First-principles data

compound & space group & theory & remark & stiffness matrix element C11 [GPa] & stiffness matrix element C12 [GPa] & stiffness matrix element C13 [GPa] & stiffness matrix element C33 [GPa] & stiffness matrix element C44 [GPa] \\
\hline
AlRh$_{2}$Ti & P4/mmm, tetragonal & PBE & doubtful: the cell is unstable against strain in DFT & 289.8 & 127.3 & 157.9 & 265.9 & 92.81 \\